a-Si3N4 with 4.3 NH2/nm² and 4.3 NH/nm², reaction [CHO2]* + MoO2Cl2 → Cl* + [CHO2]MoO2Cl at a full inhibitor layer of HCOOH (bound by HCOOH + NH2* → CHO2* + NH3; 4.3 per nm²), in-plane cell area 1.16 nm², pressure of the gas 10 Pa
functional: transition-state theory on HSE06-D3(BJ)//r2SCAN+rVV10
remark: not checked against measurements; from a constrained structure, not a true saddle; its edge-sharing tetrahedra may be unusually reactive; one patch of a glass that a learned potential made; the slab has a lower form; with estimated vibrations
log10 of the net rate per site in s⁻¹ at 250 °C, for this reaction in the absence of competing ones: 0.6
log10 of the net rate per site in s⁻¹ at 400 °C, for this reaction in the absence of competing ones: 1.4
log10 of the net rate per site in s⁻¹ at 550 °C, for this reaction in the absence of competing ones: 1.7

amorphous SiO2 surface bearing 4.1 OH groups per nm², reaction [C2F3O2]* + Ru(tmm)(CO)3 → [C2F3O2]Ru(tmm)(CO)2* + CO (Ru(tmm)(CO)3 = tricarbonyl(trimethylenemethane)ruthenium) at a full inhibitor layer of CF3COOH (bound by CF3COOH + OH* → C2O2F3* + H2O; 3.4 per nm²), in-plane cell area 1.45 nm², pressure of the gas 10 Pa
functional: transition-state theory on ωB97M-V//r2SCAN+rVV10
remark: not checked against measurements; an unconfirmed saddle; one patch of a glass that a learned potential made; the slab has a lower form; with estimated vibrations
log10 of the net rate per site in s⁻¹ at 150 °C, for this reaction in the absence of competing ones: -16.0
log10 of the net rate per site in s⁻¹ at 250 °C, for this reaction in the absence of competing ones: -13.2
log10 of the net rate per site in s⁻¹ at 350 °C, for this reaction in the absence of competing ones: -11.4

clean Mo(110) surface, reaction MoCl5 → MoCl4* + Cl* at a full inhibitor layer of butylphosphonic acid (bound by BuPO3H2 → PC4H10O3* + ½ H2; 5.9 per nm²), less one molecule per cell,, in-plane cell area 1.54 nm², pressure of the gas 10 Pa
functional: transition-state theory on rev-vdW-DF2//r2SCAN+rVV10
remark: not checked against measurements; a product has no bond to the surface, and might desorb; an unconfirmed saddle; each molecule is taken to wait as the bound ion; the adsorbed precursor is ionized, so this holds only at about one per cell; the inhibitors move aside, over an unknown barrier; the product can fall back, so it assumes a further step that takes 1 s; the reference layer relaxed to a lower form; with estimated vibrations
log10 of the net rate per site in s⁻¹ at 250 °C, for this reaction in the absence of competing ones: -4.7
log10 of the net rate per site in s⁻¹ at 400 °C, for this reaction in the absence of competing ones: -4.2
log10 of the net rate per site in s⁻¹ at 550 °C, for this reaction in the absence of competing ones: -5.8

bare W(110), reaction [CH3O3S]* + Hf(NMe2)4 → NMe2* + [CH3O3S]Hf(NMe2)3* (Hf(NMe2)4 = tetrakis(dimethylamido)hafnium) at a full inhibitor layer of methanesulfonic acid (bound by MeSO3H → CH3SO3* + ½ H2; 6.1 per nm²), 1.48 nm² cell, gas at 10 Pa
functional: transition-state theory on optB88-vdW//r2SCAN+rVV10
remark: not checked against measurements; an inhibitor lifts off the surface, over an unknown barrier; from a constrained structure, not a true saddle; includes a rearrangement of the surface; the final products' energy is unknown; with estimated vibrations
log10 of the net rate per site in s⁻¹ at 150 °C, for this reaction in the absence of competing ones: -77.3
log10 of the net rate per site in s⁻¹ at 250 °C, for this reaction in the absence of competing ones: -63.8
log10 of the net rate per site in s⁻¹ at 350 °C, for this reaction in the absence of competing ones: -54.6